zinc-blende gallium(III) phosphide, Cd_Ga-H_i complex, charge -1, spin 1/2, about C3v symmetry, nucleus: P with 1 H at 1.51 Å, 3 Ga at 2.35 to 2.36 Å and 1 Cd at 2.68 Å, 1.51 Å from the atom with the most spin by HSE06 (remark: this charge is never the stable one; the isotropic part lacks core polarization) -> ³¹P principal hyperfine coupling constant (smallest in magnitude) -56.6 MHz, ³¹P A-tensor principal component of second-largest magnitude -88.9 MHz, largest-magnitude eigenvalue of A(³¹P) -88.9 MHz